Simulation summary

When interstitial H in amorphous In-Ga-Zn oxide (In:Ga:Zn = 3:2:1) (mean over sites) is calculated with HISS + transition-state theory with r²SCAN prefactors (remark: a learned potential made the glass; not checked against measurements; only 14 of 32 sites gave a value; in r2SCAN it would probably ionise first at some sites; a larger cell would probably lower r2SCAN's barrier at some sites), the log10 of the lowest-barrier hop's rate per second (charge -1, from H on metal to a hydroxyl, at 100 °C) is -1.2.
We ran HSE06 + transition-state theory with r²SCAN prefactors on H interstitial defect in a low-density amorphous InGaZnO₄ network (4.75 g cm⁻³) (site-averaged) (remark: a learned potential made the glass; not checked against measurements; in r2SCAN it would probably ionise first at some sites; a larger cell would probably lower r2SCAN's barrier at some sites) and found that its log10 of the lowest-barrier hop's rate per second (charge -1, from H on metal to a hydroxyl, at 100 °C) is -1.3, its log10 of the lowest-barrier hop's rate per second (charge -1, from H on metal to a hydroxyl, at 250 °C) is 2.9 and its log10 of the lowest-barrier hop's rate per second (charge -1, from H on metal to a hydroxyl, at 400 °C) is 5.3.